{"formula": "nitrogen on the oxygen site near the interface of a-HfO2 on a-InGaZn4O7", "case": "0.7 Å into the amorphous HfO2 from interface 2, at a site bonded to 3 Hf", "xc": "HSE06", "remark": "one site in one model; includes a wider rearrangement of the stack; not converged with the cell's size; this method missed its lab check", "effective correlation energy U_eff at charge state +1 [eV]": 0.45}
{"formula": "Si on C's site near the interface of nitrided SiO2 on the polar faces of 4H-SiC", "case": "0.7 Å into the 4H-SiC from interface 1, the Si face, (0001), of 4H-SiC against nitrided SiO2, at a site bonded to 4 Si", "xc": "TASK", "remark": "one site in one model; includes a wider rearrangement of the stack; the same calculation in HSE06 missed its lab check", "effective correlation energy U_eff at charge state +1 [eV]": 1.57}
{"formula": "vacant Ge site near the boundary between GeO2 and a Ge(001) substrate", "case": "0.1 Å into the amorphous GeO2 from interface 2, at a site bonded to 1 Ge + 3 O", "xc": "TASK", "remark": "one site in one model; the defect moves or rebonds away from this site; includes a wider rearrangement of the stack; the same calculation in HSE06 missed its lab check", "effective correlation energy U_eff at charge state -1 [eV]": -1.73}
{"formula": "vacant Ga site near the interface of Al2O3 on a GaAs(001) substrate with Ga termination", "case": "6.1 Å into the GaAs from interface 1, the upper cation-terminated (001) face of GaAs against Al2O3, at a site bonded to 4 As", "xc": "HISS", "remark": "one site in one model; not converged with the cell's size; a broken-symmetry spin state; the same calculation in HSE06 missed its lab check", "effective correlation energy U_eff at charge state -2 [eV]": 0.47}
{"formula": "H interstitial near SiO2 on both polar faces of Al0.25Ga0.75N", "case": "1.5 Å into the amorphous SiO2 from interface 1, the metal face, (0001), of Al0.25Ga0.75N against SiO2, bonded to 1 O at charge +1, bonded to 1 Ga at charge -1", "xc": "r²SCAN", "remark": "one site in one model; the H stays a proton, with its electrons on the stack's own atoms; the same calculation in HSE06 missed its lab check", "effective correlation energy U_eff at charge state 0 [eV]": -1.77}
{"formula": "extra O atom at an interstitial site near the amorphous Al2O3/amorphous In3GaZn2O8 interface", "case": "6.2 Å into the amorphous In3GaZn2O8 from interface 2, bonded to 1 In + 2 O at charge +2, bonded to 2 In + 1 Zn at charge -2", "xc": "r²SCAN", "remark": "one site in one model; not converged with the cell's size; the same calculation in HSE06 missed its lab check", "effective correlation energy U_eff at charge state +1 [eV]": 0.33}
{"formula": "interstitial O near the interface of amorphous HfO2 on amorphous Al2O3", "case": "5.5 Å into the amorphous Al2O3 from interface 1, bonded to 1 Al + 1 O at charge +1, bonded to 3 Al at charge -2", "xc": "HISS", "remark": "one site in one model; the same calculation in HSE06 missed its lab check", "effective correlation energy U_eff at charge state 0 [eV]": 0.81}
{"formula": "Ge on Hf's site near the interface of monoclinic HfO2(001) on amorphous SiO2", "case": "0.5 Å into the monoclinic HfO2 from interface 2, at a site bonded to 7 O", "xc": "HISS", "remark": "one site in one model; the same calculation in HSE06 missed its lab check", "effective correlation energy U_eff at charge state -1 [eV]": -0.89}
{"formula": "extra O atom at an interstitial site near the amorphous SiO2/amorphous InGaZnO4 interface", "case": "4.7 Å into the amorphous InGaZnO4 from interface 1, bonded to 1 Ga + 1 In + 1 O at charge +2, bonded to 2 Ga + 2 In at charge -2", "xc": "HSE06", "remark": "one site in one model; includes a wider rearrangement of the stack; the defect moves or rebonds away from this site; not converged with the cell's size; this method missed its lab check", "effective correlation energy U_eff at charge state -1 [eV]": -1.26}
{"formula": "an As vacancy near the interface of HfO2 on GaAs(110)", "case": "5.0 Å into the GaAs from interface 1, the upper (110) face of GaAs against HfO2, at a site bonded to 4 Ga", "xc": "r²SCAN", "remark": "one site in one model; the same calculation in HSE06 missed its lab check", "effective correlation energy U_eff at charge state +2 [eV]": -0.34, "effective correlation energy U_eff at charge state +1 [eV]": 1.01, "effective correlation energy U_eff at charge state 0 [eV]": -0.01}
{"formula": "a Ga vacancy near the interface of SiO2 on GaN(1-100)", "case": "6.2 Å into the GaN from interface 2, at a site bonded to 4 N", "xc": "HSE06", "remark": "one site in one model; a broken-symmetry spin state; this method missed its lab check", "effective correlation energy U_eff at charge state 0 [eV]": 0.69}
{"formula": "interstitial O in non-crystalline In-Zn oxide of metal ratio In:Zn = 2:1", "case": "at a site where it rests at charge 0 as a peroxide ion, with O bonded to In at 2.11 Å, In at 2.23 Å, and O bonded to Zn at 1.97 Å, In at 2.20 Å", "xc": "r²SCAN", "remark": "a learned potential made the glass; not checked against measurements, and a related check on crystals missed; a single hole may be bound too weakly; one site in one model; includes a lasting rearrangement of the glass", "effective electron correlation energy (U) [eV]": 0.04}